GGA-PBE predicts that a neutral Ga-on-Tl antisite in ZnTlGaO4 (R3m) (28-atom cell) has a mean radial displacement of the defect's first coordination shell (positive outward) of -0.202 Å and a maximum atomic displacement in the host lattice of 0.213 Å.

PET-MAD-S 1.6 (machine-learned potential) gives Y3Ag3PbSi2 (No. 174) a bulk modulus of 84 GPa.

SevenNet-l3i5 (machine-learned potential) predicts that a neutral Mo vacancy in NbMo2 (P-3m1) (27-atom cell, Nb-rich) has a formation enthalpy of 2.5 eV.

GGA-PBEsol gives Sr substituting for Na in monoclinic NaOH (P21/m) (1 in 16) (remark: doubtful: the cell isn't fully relaxed) an energy of substitution of -1.0 eV.

WC gives CsAuZrN2 (No. 115) (remark: doubtful: the gap is so narrow that the bands may be crossed or inverted) a calculated energy gap of 0.0 eV.

r²SCAN gives the (100) facet of barium monosilicide (No. 63) (9.9 Å thin film) a surface energy γ of 0.8 J m-2.

rev-vdW-DF2 predicts that a sheet of SnPtS2Se2 (No. 6) (2-layer) (remark: doubtful) has an E_vac − E_VBM of 5.4 eV.

MACE-MPA-0 (machine-learned potential) gives the (11-20) facet of Li2ZnSi3 (No. 156) (4.1 Å thin film) a surface energy γ of 0.7 J m-2.